Calculations on interstitial H near the a-SiO₂/a-InGaZnO₄ interface (within amorphous InGaZnO₄, 1.9 Å off interface 2, attached to 1 O in charge state q = +1, to 1 O in charge state q = -1) with DFT-r2SCAN (remark: one site in one model; one charge is only metastable; the H stays a proton, with its electrons on the stack's own atoms; the same calculation in HSE06 missed its lab check) yield a transition level above valence band of amorphous InGaZnO4 (+1/0) of 3.28 eV.
Calculations on an O vacancy with added 2 H near the interface of amorphous Al2O3 on amorphous InGaZnO4 (6.6 Å into the amorphous InGaZnO4 from interface 2) with HISS (remark: one site in one model; the glass itself may hold the carrier; the passivant doesn't stay bonded at the defect; a nearby site is lower; a lower state of another sort isn't counted; includes a wider rearrangement of the stack; an unsure charge correction; the same calculation in HSE06 missed its lab check) yield a transition level above valence band of amorphous InGaZnO4 (+4/+2) of 2.99 eV.